Computed values

rhombohedral Ag4Bi3InS8 (space group R-3m), n-type carriers by r2SCAN with spin–orbit coupling (remark: The undoped crystal's own electrons and holes change the coefficient by 10 μV/K or more up to 10²⁰ per cm³ at 300 K, up to 10²⁰ at 600 K and up to 10²⁰ at 900 K, and the second set's often at heavier doping and lower temperature too. Those values, of which some even have their sign reversed, hang on the overlap, and on giving electrons and holes the same relaxation time. r2SCAN can close a real gap. HSE06 gives these bands a gap of 0.06 eV) => thermopower at 600 K for a doping level of 1e+18 cm⁻³ 50 uV/K, thermopower at 600 K for a doping level of 1e+19 cm⁻³ 45 uV/K, thermopower at 600 K for a doping level of 1e+20 cm⁻³ -10 uV/K